Crystal & Space group & Case & Functional & Enthalpy relative to the I-43d structure [meV/atom] \\
\hline
beta-Si3N4 & P63/m & at 4 GPa, started as P63/m & PBE+D3 & -53.25 \\